Formula  System  Functional  Remark  Isotropic ⁶⁹Ga hyperfine coupling a [MHz]  Axial ⁶⁹Ga hyperfine coupling b (A∥ = a + 2b) [MHz]
wurtzite gallium(III) nitride  vacancy–Be complex (V$_{\mathrm{Ga}}$–Be$_{\mathrm{Ga}}$), charge -1, spin 3/2, about C1 symmetry, nucleus: Ga with 4 N at 1.92 to 1.95 Å, 5.23 Å from the atom with the most spin  PBEsol on HSE06 geometries  the isotropic part lacks core polarization  -27.1  0.52
monoclinic gallia  Ti–Ge complex (Ti$_{\mathrm{Ga}}$–Ge$_{\mathrm{Ga}}$), charge +1, spin 1/2, on the Ga site with 4 O at a mean 1.84 Å and the Ga site with 6 O at a mean 2.00 Å, about C1 symmetry, nucleus: Ga with 6 O at 1.93 to 2.04 Å, 3.11 Å from the atom with the most spin  PBEsol on HSE06 geometries  rough, as it's sensitive to the k-mesh; the isotropic part lacks core polarization  232  0.91
zinc-blende gallium(III) phosphide  H–vacancy complex (H$_{\mathrm{i}}$–V$_{\mathrm{P}}$), charge +1, spin 1/2, about Cs symmetry, nucleus: Ga with 4 P at 2.36 to 2.38 Å, 3.87 Å from the atom with the most spin, mean of 2 alike  PBEsol on HSE06 geometries  this charge is never the stable one; the isotropic part lacks core polarization  65.5  2.93